Calculated properties

r²SCAN+rVV10 gives BaGe2I6 (#166) an orientationally averaged effective hole mass (harmonic average) of 1.628 m_0.
r²SCAN gives BaPtTeO6 (#149) (remark: doubtful) an orientationally averaged effective hole mass (harmonic average) of 3.966 m_0.
MGGAC predicts that La3YSe6 (P3m1) has an orientationally averaged effective hole mass (harmonic average) of 0.471 m_0.
r²SCAN gives RbLiBr2 (P4/nmm) (remark: doubtful) an orientationally averaged effective hole mass (harmonic average) of 0.852 m_0.
EV93 gives Cs2Rb2Au2AsP (#6) an orientationally averaged effective hole mass (harmonic average) of 1.599 m_0.
mBJ gives SrCaWMoO8 (#82) (remark: doubtful) an orientationally averaged effective hole mass (harmonic average) of 2.984 m_0.
PBEsol predicts that MgCd2STe2 (#156) has an orientationally averaged effective hole mass (harmonic average) of 0.218 m_0, a modulus of rigidity (Hill average) of 14.57 GPa, an E_Hill of 39.32 GPa, a second-order elastic constant C11 of 67.56 GPa and a second-order elastic constant C12 of 33.33 GPa.
r²SCAN+D3(BJ) predicts that Rb2K3NaF6 (#5) (remark: doubtful) has an orientationally averaged effective hole mass (harmonic average) of 5.130 m_0.
SCAN predicts that Tl2AlH5 (#123) has an orientationally averaged effective hole mass (harmonic average) of 0.387 m_0.
r²SCAN gives NaLi3ZrSe4 (#215) an orientationally averaged effective hole mass (harmonic average) of 1.707 m_0.
LDA gives NaScAg2Cl6 (#146) (remark: doubtful) an orientationally averaged effective hole mass (harmonic average) of 2.311 m_0.
SG4 gives Cs2LaBiTe4 (P2/m) an orientationally averaged effective hole mass (harmonic average) of 0.561 m_0.
HLE16 gives Mg3Cd3HfO8 (C2/m) (remark: doubtful) an orientationally averaged effective hole mass (harmonic average) of 1.040 m_0.
r²SCAN+D3(BJ)+SOC predicts that Sb3AlSe2S2Te2 (#8) (remark: doubtful) has an orientationally averaged effective hole mass (harmonic average) of 0.449 m_0.
LDA predicts that CuScSe2 (#122) has an orientationally averaged effective hole mass (harmonic average) of 1.288 m_0.
LDA predicts that CaTaNO2 (P4mm) has an orientationally averaged effective hole mass (harmonic average) of 0.540 m_0.
LDA predicts that Ba2ZrPbO6 (#225) (remark: doubtful) has an orientationally averaged effective hole mass (harmonic average) of 1.215 m_0.
N12 gives InRhF6 (#148) (remark: doubtful) an orientationally averaged effective hole mass (harmonic average) of 6.657 m_0.
PBEsol+SOC gives Gd6TeO12 (R-3) an orientationally averaged effective hole mass (harmonic average) of 2.049 m_0, a maximum atom-resolved spin moment of 6.733 μB and a largest orbital moment magnitude on any atom of 0.016 μB.
LDA predicts that RbTaSI4 (C2) (remark: doubtful) has an orientationally averaged effective hole mass (harmonic average) of 0.916 m_0.
HISS+SOC predicts that FrK3F4 (#65) (remark: doubtful) has an orientationally averaged effective hole mass (harmonic average) of 2.810 m_0.
BEEF-vdW predicts that LaLuInF7 (#38) (remark: doubtful) has an orientationally averaged effective hole mass (harmonic average) of 5.034 m_0.
PBEsol gives Ba2PbGeO6 (#4) (remark: doubtful) an orientationally averaged effective hole mass (harmonic average) of 3.949 m_0.
r²SCAN+rVV10 gives Sr2MgSbAs (#36) an orientationally averaged effective hole mass (harmonic average) of 0.450 m_0.